r²SCAN+rVV10 gives a-Hf-Y-Al-O-N (cation ratio Hf:Y:Al = 60:30:10, N/(N+O) = 0.5) (remark: a learned potential made the glass) an optical relative permittivity ε_opt of 5.52 and a zero-frequency dielectric constant of 22.8. r²SCAN+rVV10 predicts that amorphous hafnium yttrium magnesium oxide (Y/(Hf+Y+Mg) = 0.11, Mg/(Hf+Y+Mg) = 0.09) (remark: a learned potential made the glass) has an optical relative permittivity ε_opt of 4.16 and a zero-frequency dielectric constant of 18.8. r²SCAN+rVV10 gives a-Sn-Zn-O (cation ratio Sn:Zn = 67:33) (remark: a learned potential made the glass) an optical relative permittivity ε_opt of 4.28 and a zero-frequency dielectric constant of 13.7. r²SCAN+rVV10 gives a-Ge–Sb–Te–Se (35 at.% Ge, 14 at.% Sb, 22 at.% Te and 29 at.% Se) (remark: a learned potential made the glass) an optical relative permittivity ε_opt of 15.3 and a zero-frequency dielectric constant of 32.8.